ordered InAl₀.₅Ga₀.₅O₃ (#8)
functional: SCAN
remark: doubtful: it includes the strain energy of another functional's geometry
mixing energy relative to InGaO₃ and InAlO₃ in the Cm structure: -2.131 meV/atom